{"formula": "GaF3(01-12) at its fivefold site", "case": "reaction Ga(CF3COO)2* + F* + CF3COOH(g) → Ga(CF3COO)3* + HF(g) at a top Ga atom (originally bonded to 5 F), 2.01 nm² cell", "xc": "RPBE//r2SCAN+rVV10", "remark": "not checked against measurements; a state may be metastable", "ligand-uptake reaction energy [eV]": 1.75}
{"formula": "wurtzite GaN", "case": "Hg incorporated on the Ga sublattice, charge 0, spin 1/2, about Cs symmetry, nucleus: Ga with 4 N at 1.94 to 1.95 Å, 3.51 Å from the atom with the most spin", "xc": "HSE", "remark": "the isotropic part lacks core polarization", "A_iso(⁶⁹Ga) [MHz]": -11.4, "b(⁶⁹Ga) (axial hf term, A∥ = a + 2b) [MHz]": 0.37}
{"formula": "reaction Ni(tmeda)Cl2* → NiCl2* + tmeda* on Al-terminated Ni2Al3(10-11)", "case": "tmeda: tetramethylethylenediamine", "xc": "optB88-vdW//rev-vdW-DF2", "remark": "this method puts whole depositions too far uphill", "reaction energy E_rxn, non-interacting separate adsorbates [eV]": -0.13}
{"formula": "reaction Al(CH3CH(CH2)CH3)Cl* → Al(CH3CH(CH2)CH3)* + Cl* on Al/Cu-terminated η2-CuAl(001) (axes b < c < a)", "xc": "r2SCAN+rVV10//rev-vdW-DF2", "remark": "this method puts whole depositions too far uphill", "reaction energy E_rxn, non-interacting separate adsorbates [eV]": 0.23}
{"formula": "HfZrO₄", "sg": "Pc", "case": "La incorporated on the Zr sublattice complexed with H in an interstitial position, polar orthorhombic phase, Hf and Zr in alternate (001) planes, charge +1, spin 1/2, about C1 symmetry, nucleus: O with 1 O at 2.07 Å, 1 Hf at 2.08 Å, 1 Zr at 2.12 Å and 1 La at 2.31 Å, with the most spin", "xc": "HSE", "remark": "a lower, rearranged state exists", "N_p↑ − N_p↓ in the atom's PAW sphere [electrons]": 0.454}
{"formula": "SiH₂I₂ adsorbed on Si-terminated PtSi(011) (axes b < a < c) carrying 15.8 preadsorbed Si per nm²", "case": "1.58 nm² cell", "xc": "optB88-vdW//rev-vdW-DF2", "remark": "the same calculation in rev-vdW-DF2 missed its lab check on clean surfaces; the search may have missed a lower arrangement of the layer", "adsorption energy, with more negative values meaning stronger binding [eV]": -0.74}
{"formula": "Co", "sg": "Fm-3m", "case": "Mn-H pair (Mn on Co's site and interstitial H), 108-site supercell, 1.84 Å apart, sharing 4 host neighbours, H beside 5 Co", "xc": "r²SCAN", "remark": "not checked against measurements; r2SCAN overstates cobalt's moment", "binding energy of the complex (positive if association is favoured) [eV]": 0.095}
{"formula": "encounter complex of WCl₅ and SiHCl preceding the gas-phase insertion that yields W(SiHCl₂)Cl₄", "case": "doublet", "xc": "PW6B95-D3(BJ)//ωB97X-D3(BJ)", "remark": "not checked against measurements; strong spin-orbit coupling is left out", "H − H(separated reactants) at 298 K [kJ mol⁻¹]": -120.4}
{"formula": "Ge_i in amorphous Si₄O₅N₂", "case": "charge 0, mean over cells", "xc": "PBEsol on r2SCAN geometries", "remark": "not checked against measurements; a learned potential made the glass", "activation barrier for moving 10 Å from the ground-state site [eV]": 3.04}
{"formula": "interstitial C near the SiO₂/4H-SiC interfaces on both polar faces (model 3)", "case": "4.9 Å into the amorphous SiO2 from interface 1, the Si face, (0001), of 4H-SiC against SiO2, bonded to 1 O + 1 Si at charge +2, bonded to 1 O + 2 Si at charge -1, Fermi level at the VBM of 4H-SiC, against graphite", "xc": "r²SCAN", "remark": "one site in one model; not checked against measurements", "E^f (q = +1) [eV]": 4.91}
{"formula": "CoAl", "sg": "Pm-3m", "case": "in shear on (123) along [11-1], other stresses relaxed", "xc": "RPBE", "shear component of the Cauchy stress at an imposed shear strain of 21% [GPa]": 15.0, "shear component of the Cauchy stress at an imposed shear strain of 24.5% [GPa]": 15.3, "shear component of the Cauchy stress at an imposed shear strain of 28% [GPa]": 15.2, "shear component of the Cauchy stress at an imposed shear strain of 31.5% [GPa]": 14.3}
{"formula": "gas-phase silylation reaction HfF₄ + SiHCl₃ → Hf(SiCl₃)F₃ + HF", "xc": "CCSD(T)//ωB97X-D3(BJ)", "remark": "not checked against measurements; an atom bridges the metal and another atom in the product", "H(products) − H(reactants) at 298 K [kJ mol⁻¹]": 217.1}
{"formula": "orthorhombic (Pca2_1) HfO₂(001) ferroelectric capacitor with W(110) electrodes at zero bias", "case": "8 cation planes thick, bcc W strained to fit the film, abrupt single-domain model, polarization counted from cubic fluorite, with 1 O added for each outermost cation at its top interface, polarized away from the top interface", "xc": "PBEsol on r2SCAN+rVV10 geometries", "remark": "not checked against measurements; includes any change in the interface's reconstruction", "formation energy of the O-rich interface from the stoichiometric one, referenced to O₂ at 0 K without correction [eV per O added]": -3.89}
{"formula": "α-cristobalite SiO₂(101) terminated by 4.9 non-geminal single silanol groups per nm²", "case": "reaction O-SiH2(NEt2)* + OH → O-SiH2(OH)* + NEt2 (ligand's substitution by a radical; following O-H* + SiH2(NEt2)2 → O-SiH2(NEt2)* + HNEt2; the grafted Si is bonded to one O of the surface), 1.63 nm² cell", "xc": "r2SCAN+rVV10", "length of the newly formed Si-O bond in the product [Å]": 1.62}
{"formula": "HfSiO4", "sg": "I41/amd", "case": "Ru migration by the interstitial mechanism, path: the lowest for long-range travel along one line, charge +2", "xc": "r²SCAN", "remark": "a change of spin could lower the barrier; a doubtful electronic state; not checked against measurements", "migration energy ΔE_m [eV]": 2.12, "activation volume for migration (positive when the barrier increases with pressure) [Å3]": 6.4}
{"formula": "Nb", "sg": "Im-3m", "case": "Be at a substitutional site", "xc": "RPBE on r2SCAN geometries", "remark": "not checked against measurements", "heat of solution of Be from bulk beryllium [eV]": 0.62}
{"formula": "non-polar Pbcn phase of HfO₂ with 12.5% of the cations replaced by Al and 3.12% of the O sites vacant for charge compensation", "case": "clamped to the polar phase's (001) plane at -2% biaxial strain, in its own lowest orientation, one quasi-random Hf28Al4O62 cell", "xc": "r2SCAN+rVV10", "remark": "not checked against measurements", "smallest pseudocubic lattice constant [Å]": 4.874, "intermediate axis length of the pseudocubic unit cell [Å]": 5.143, "longest pseudocubic lattice parameter [Å]": 5.621}
{"formula": "Ge vacancy near the Ge/Si(001) interface with the Ge pseudomorphic", "case": "0.7 Å into the Ge from interface 1, at a site bonded to 2 Ge + 2 Si", "xc": "HISS", "remark": "one site in one model; the same calculation in HSE06 missed its lab check", "defect effective U parameter centered on charge state -1 [eV]": 0.28}
{"formula": "Al adatom at a close-packed W(110) step", "xc": "transition-state theory on RPBE with r2SCAN+rVV10's prefactor", "remark": "the same calculation in r2SCAN+rVV10 missed its lab check on barriers", "ledge-diffusion hop rate per path along the step bottom at 25 °C [s⁻¹]": 32000, "ledge-diffusion hop rate per path along the step bottom at 100 °C [s⁻¹]": 1.4e+06, "ledge-diffusion hop rate per path along the step bottom at 250 °C [s⁻¹]": 1.1e+08, "ledge-diffusion hop rate per path along the step bottom at 400 °C [s⁻¹]": 1.2e+09}
{"formula": "interstitial H near the interface of pseudomorphic In0.5Ga0.5P on GaAs(001)", "case": "5.3 Å into the In0.5Ga0.5P from interface 1, bonded to 1 P at charge +1, bonded to 1 Ga at charge -1", "xc": "HISS", "remark": "one site in one model; shallow levels aren't counted; its depth differs with its charge", "equilibrium trap charge state with the Fermi level at E_v of GaAs [e]": 1, "q (E_F at GaAs CBM) [e]": -1}
{"formula": "Ga_As near the HfO₂/GaAs(110) interface", "case": "1.1 Å into the GaAs from interface 1, the upper (110) face of GaAs against HfO2, at a site bonded to 3 Ga + 1 Hf", "xc": "HSE", "remark": "one site in one model; not converged with the cell's size; this method missed its lab check; includes rebonding", "ε_vert(0→-1) − E_VBM(GaAs) [eV]": 1.59, "relaxation energy after the vertical transition from charge 0 to -1 [eV]": 0.60, "ε_vert(-1→0) − E_VBM(GaAs) [eV]": 0.38, "relaxation energy after the vertical transition from charge -1 to 0 [eV]": 0.61, "configuration-coordinate difference ΔQ between the 0 and -1 charge states [amu^½ Å]": 18.4}
{"formula": "amorphous indium zinc oxide with an atomic In:Zn ratio of 1:1", "case": "In atom (neighbours O at 1.99, 2.03, 2.10 and 2.12 Å; nearest metal Zn at 2.88 Å; 2.44 Å from the defect) at an O vacancy (charge +2; the missing O was bonded to 2 In and 2 Zn; nearest metals In at 2.4 Å, In at 2.7 Å, Zn at 2.7 Å, Zn at 2.7 Å and Zn at 2.7 Å)", "xc": "r²SCAN", "remark": "such values missed their lab check, which had only other elements; a learned potential made the glass", "¹¹⁵In quadrupolar coupling constant C_Q [MHz]": -373, "EFG asymmetry parameter η": 0.45}
{"formula": "reaction H2* → 2 H* on Al-terminated Al3Ti(110) precovered with 21.4 H per nm²", "case": "1.4 nm² cell", "xc": "rev-vdW-DF2", "remark": "this method missed its lab check on clean surfaces' barriers; the barrier may be too high, as the path starts above the reactants' lowest state; the layer rearranges into a higher form than its reference, and a lower one may exist; DFT didn't follow the whole path", "transition-state energy relative to the adsorbed reactant [eV]": 1.52, "energy of the activated complex relative to the reactant in the gas phase [eV]": 1.44}
{"formula": "a-In–Ga–Zn–O with cation ratio In:Ga:Zn = 3:1:1", "case": "O atom (bonded to 2 In and 1 Ga at 1.82 to 2.13 Å), defect-free, quenched sample 6", "xc": "r2SCAN with semicore states", "remark": "such values missed their lab check; a learned potential made the glass", "¹⁷O QCC (C_Q) [MHz]": 5.95}